formula, space group, system, theory, remark, result
layered LiTiO₂, -, -, DFT-LDA, -, density of states within about 0.4 eV of the Fermi energy 0.405 states/eV per atom
Cd4Se3S, P-43m, "In substituting for Cd, 1 in 16", r2SCAN meta-GGA, -, calculated widest band gap in the vicinity of the Fermi level 0.996 eV; calculated HOMO-LUMO energy gap ΔE_HL 0.000 eV
cubic MnZn, No. 221, "(1 1 0) slab, 12.7 Å thick", WC, not the ground state; doubtful: it includes the strain energy of another functional's geometry, surface formation energy 1.84 J/m²
orthorhombic ZrSiC₂, No. 26, "V_Si⁰, 32-atom cell, chemical potentials of the pure elements", DFT (PBE), -, E_form 3.87 eV